Simulation summary

| Crystal | Symmetry | Functional | Remark | Effective mass of electrons [m_e] |
|---|---|---|---|---|
| TaGaSCl$_{4}$ | C2 | optB88-vdW | doubtful | 1.75 |